Within PBEsol, TaNbTe8 [P422] is found to have a density of 7.570 g/cm³, a mean nearest-neighbor separation of 2.861 angstrom, a unit-cell parameter a of 6.476 angstrom, a c-axis lattice parameter of 6.772 angstrom, an average bond length from Ta to its 8 closest atoms of 2.862 angstrom and an average bond length from Nb to its 8 closest atoms of 2.861 angstrom.
hafnium titanate [Pc] was studied in PBEsol, where its density equals 7.458 g/cm³, its mean nearest-neighbor separation equals 1.914 angstrom, its unit-cell parameter a equals 4.942 angstrom, its lattice constant b equals 4.957 angstrom, its c-axis lattice parameter equals 5.314 angstrom and its conventional unit-cell parameter β equals 96.78 °. Experiment gives HfTiO4 (Pbcn) a density of 7.21 g/cm³.
Within PBEsol, Ti2Nb2CN3 [I4/mmm] is found to have a density of 6.900 g/cm³, a mean nearest-neighbor separation of 2.141 angstrom, a unit-cell parameter a of 4.328 angstrom, a c-axis lattice parameter of 8.621 angstrom, an average bond length from N to its 6 closest atoms of 2.166 angstrom and an average bond length from C to its 6 closest atoms of 2.147 angstrom.
Within PBE, PbLa2O4 [Cmcm] is found to have a density of 7.101 g/cm³, a mean nearest-neighbor separation of 2.401 angstrom, a unit-cell parameter a of 3.641 angstrom, a lattice constant b of 11.98 angstrom, a c-axis lattice parameter of 11.78 angstrom and an average bond length from Pb to its 2 closest atoms of 2.386 angstrom.
ZrWMo2Se2Te6 [Pm] was studied in rev-vdW-DF2, where its density equals 7.634 g/cm³, its mean nearest-neighbor separation equals 2.673 angstrom, its unit-cell parameter a equals 6.163 angstrom, its lattice constant b equals 3.519 angstrom, its c-axis lattice parameter equals 13.95 angstrom and its conventional unit-cell parameter β equals 90.03 °.
Within r²SCAN, TiSn3S4Se4 [C2/m] is found to have a density of 4.761 g/cm³, a mean nearest-neighbor separation of 2.561 angstrom, a unit-cell parameter a of 12.61 angstrom, a lattice constant b of 7.693 angstrom, a c-axis lattice parameter of 7.322 angstrom and a conventional unit-cell parameter β of 123.6 °.
Within r²SCAN, SnGe2CSi8 [C2] is found to have a density of 3.551 g/cm³, a mean nearest-neighbor separation of 2.223 angstrom, a unit-cell parameter a of 5.372 angstrom, a lattice constant b of 16.14 angstrom, a c-axis lattice parameter of 5.400 angstrom and a conventional unit-cell parameter β of 90.02 °.
Ta3Nb3CP5 [R32] was studied in PBE, where its density equals 7.404 g/cm³, its mean nearest-neighbor separation equals 2.315 angstrom, its unit-cell parameter a equals 7.228 angstrom, its c-axis lattice parameter equals 14.70 angstrom, its average bond length from C to its 5 closest atoms equals 2.189 angstrom and its average bond length from P to its 5 closest atoms equals 2.481 angstrom.
HfSnSi2O8 [Cm] was studied in PBE, where its density equals 5.821 g/cm³, its mean nearest-neighbor separation equals 1.836 angstrom, its unit-cell parameter a equals 10.39 angstrom, its lattice constant b equals 3.803 angstrom, its c-axis lattice parameter equals 7.449 angstrom and its conventional unit-cell parameter β equals 111.1 °.
BaSrNbTiO6 [P4/nmm] was studied in PBEsol, where its density equals 6.019 g/cm³, its mean nearest-neighbor separation equals 2.143 angstrom, its unit-cell parameter a equals 5.648 angstrom, its c-axis lattice parameter equals 7.986 angstrom and its average bond length from Nb to its 6 closest atoms equals 2.000 angstrom.
HfZrTiCN2 [Amm2] was studied in PBE, where its density equals 8.612 g/cm³, its mean nearest-neighbor separation equals 2.223 angstrom, its unit-cell parameter a equals 4.505 angstrom, its lattice constant b equals 4.504 angstrom, its c-axis lattice parameter equals 13.59 angstrom and its average bond length from Zr to its 6 closest atoms equals 2.269 angstrom.
Se2S [C2] was studied in PBE+D3(BJ), where its density equals 4.468 g/cm³, its mean nearest-neighbor separation equals 2.274 angstrom, its unit-cell parameter a equals 6.857 angstrom, its c-axis lattice parameter equals 4.909 angstrom, its conventional unit-cell parameter β equals 91.14 ° and its average bond length from Se to its 2 closest atoms equals 2.355 angstrom.
Within PBEsol, Hf2CoNiPt2Si4 [Cm] is found to have a density of 11.29 g/cm³, a mean nearest-neighbor separation of 2.413 angstrom, a unit-cell parameter a of 10.72 angstrom, a lattice constant b of 3.788 angstrom, a c-axis lattice parameter of 7.571 angstrom and a conventional unit-cell parameter β of 110.7 °.
AlB3P4 [P-43m] was studied in PBE, where its density equals 2.730 g/cm³, its mean nearest-neighbor separation equals 2.063 angstrom, its unit-cell parameter a equals 4.813 angstrom, its average bond length from B to its 4 closest atoms equals 2.038 angstrom and its average bond length from Al to its 4 closest atoms equals 2.238 angstrom.
InGa2AlAsN3 [Cm] was studied in r²SCAN, where its density equals 5.101 g/cm³, its mean nearest-neighbor separation equals 1.978 angstrom, its unit-cell parameter a equals 13.69 angstrom, its lattice constant b equals 3.413 angstrom, its c-axis lattice parameter equals 6.103 angstrom and its conventional unit-cell parameter β equals 114.6 °.
Within LDA, NbW3O8 [C222] is found to have a density of 9.989 g/cm³, a mean nearest-neighbor separation of 1.969 angstrom, a unit-cell parameter a of 5.585 angstrom, a lattice constant b of 8.231 angstrom, a c-axis lattice parameter of 5.587 angstrom and an average bond length from Nb to its 6 closest atoms of 2.034 angstrom.
Within PBEsol, Al4P3As [Amm2] is found to have a density of 2.713 g/cm³, a mean nearest-neighbor separation of 2.381 angstrom, a unit-cell parameter a of 3.908 angstrom, a lattice constant b of 7.816 angstrom, a c-axis lattice parameter of 11.05 angstrom and an average bond length from Al to its 4 closest atoms of 2.393 angstrom.
Within PBEsol, CdHg4STe4 [Cm] is found to have a density of 7.440 g/cm³, a mean nearest-neighbor separation of 2.708 angstrom, a unit-cell parameter a of 23.51 angstrom, a lattice constant b of 4.528 angstrom, a c-axis lattice parameter of 6.346 angstrom and a conventional unit-cell parameter β of 105.6 °.
Within LDA, MgZnAl4O8 [F-43m] is found to have a density of 4.201 g/cm³, a mean nearest-neighbor separation of 1.903 angstrom, a unit-cell parameter a of 8.014 angstrom, an average bond length from Mg to its 4 closest atoms of 1.923 angstrom and an average bond length from Zn to its 4 closest atoms of 1.925 angstrom.
Hf2GeSiO8 [I-4] was studied in PBEsol, where its density equals 8.119 g/cm³, its mean nearest-neighbor separation equals 1.787 angstrom, its unit-cell parameter a equals 4.788 angstrom, its c-axis lattice parameter equals 10.45 angstrom and its average bond length from Hf to its 8 closest atoms equals 2.187 angstrom.
Within r²SCAN, Ti2VMoSi8 [C222] is found to have a density of 4.814 g/cm³, a mean nearest-neighbor separation of 2.492 angstrom, a unit-cell parameter a of 8.158 angstrom, a lattice constant b of 8.478 angstrom, a c-axis lattice parameter of 4.661 angstrom and an average bond length from Mo to its 10 closest atoms of 2.660 angstrom.
Within PBEsol, Rb2Sn2Cl5Br [Cmmm] is found to have a density of 3.239 g/cm³, a mean nearest-neighbor separation of 2.909 angstrom, a unit-cell parameter a of 11.01 angstrom, a lattice constant b of 11.33 angstrom, a c-axis lattice parameter of 5.472 angstrom and an average bond length from Sn to its 6 closest atoms of 2.779 angstrom.
HfZrTi2O8 [I-4] was studied in PBE, where its density equals 6.243 g/cm³, its mean nearest-neighbor separation equals 1.904 angstrom, its unit-cell parameter a equals 4.986 angstrom, its c-axis lattice parameter equals 10.56 angstrom and its average bond length from Ti to its 4 closest atoms equals 1.855 angstrom.
Within PBE, TaFe3 [Fm-3m] is found to have a density of 11.30 g/cm³, a mean nearest-neighbor separation of 2.552 angstrom, a unit-cell parameter a of 5.894 angstrom, an average bond length from Ta to its 8 closest atoms of 2.552 angstrom and an average bond length from Fe to its 8 closest atoms of 2.552 angstrom.
In2SbAs [P-4m2] was studied in PBEsol, where its density equals 5.638 g/cm³, its mean nearest-neighbor separation equals 2.703 angstrom, its average bond length from Sb to its 4 closest atoms equals 2.794 angstrom and its average bond length from As to its 4 closest atoms equals 2.672 angstrom.
Within PBE, La5Y3O8H8 [P-4m2] is found to have a density of 5.242 g/cm³, a mean nearest-neighbor separation of 2.348 angstrom, a unit-cell parameter a of 7.891 angstrom, a c-axis lattice parameter of 5.582 angstrom, an average bond length from La to its 8 closest atoms of 2.455 angstrom and an average bond length from Y to its 8 closest atoms of 2.377 angstrom.
TeSe5 [P1] was studied in LDA, where its density equals 5.998 g/cm³, its mean nearest-neighbor separation equals 2.490 angstrom, its unit-cell parameter a equals 3.997 angstrom, its lattice constant b equals 6.573 angstrom, its c-axis lattice parameter equals 6.601 angstrom and its average bond length from Te to its 2 closest atoms equals 2.627 angstrom.
Within PBEsol, Sn3GeO8 [Immm] is found to have a density of 6.728 g/cm³, a mean nearest-neighbor separation of 1.969 angstrom, a unit-cell parameter a of 6.257 angstrom, a lattice constant b of 6.617 angstrom, a c-axis lattice parameter of 6.638 angstrom and an average bond length from Sn to its 6 closest atoms of 2.056 angstrom.
Within PBE, Sn3SiGe4 [P-43m] is found to have a density of 5.044 g/cm³, a mean nearest-neighbor separation of 2.555 angstrom, a unit-cell parameter a of 6.056 angstrom, an average bond length from Si to its 4 closest atoms of 2.485 angstrom and an average bond length from Sn to its 4 closest atoms of 2.671 angstrom.
Within PBEsol, Ag2Al2SeS3 [C2] is found to have a density of 4.293 g/cm³, a mean nearest-neighbor separation of 2.342 angstrom, a unit-cell parameter a of 11.99 angstrom, a lattice constant b of 5.661 angstrom, a c-axis lattice parameter of 5.739 angstrom and a conventional unit-cell parameter β of 117.9 °.
Ge4SeS3 [R3m] was studied in rev-vdW-DF2, where its density equals 4.522 g/cm³, its mean nearest-neighbor separation equals 2.557 angstrom, its unit-cell parameter a equals 7.674 angstrom, its c-axis lattice parameter equals 10.06 angstrom, its average bond length from Se to its 3 closest atoms equals 2.691 angstrom and its average bond length from S to its 3 closest atoms equals 2.547 angstrom.
Within PBEsol, Si5Ge3 [P-43m] is found to have a density of 3.552 g/cm³, a unit-cell parameter a of 5.512 angstrom, an average bond length from Si to its 4 closest atoms of 2.382 angstrom and an average bond length from Ge to its 4 closest atoms of 2.395 angstrom.